DFT results

| Compound | Case | Functional | Remark | Result |
|---|---|---|---|---|
| 6-atom Bi nucleus on a Ru(0001) substrate | lowest heaped or upright form | r2SCAN+rVV10 | the program warned about an electronic state | shortest intracluster Bi–Bi distance 2.81 Å; d_min(Ru_surf) 2.64 Å; Σq_Bader over the cluster atoms 0.77 e; ms of the cluster (Hirshfeld, net) 0.0 μB; adhesion energy relative to the free cluster frozen in its supported geometry (positive = bound) 10.46 eV |
| clean α-Al2O3(0001) surface with an adsorbed Bi_6 cluster | lowest flat-lying form | r2SCAN+rVV10 | the flat form isn't level | shortest intracluster Bi–Bi distance 2.85 Å; d_min(O_surf) 2.38 Å; Σq_Bader over the cluster atoms 0.15 e; ms of the cluster (Hirshfeld, net) 0.0 μB; adhesion energy relative to the free cluster frozen in its supported geometry (positive = bound) 3.71 eV |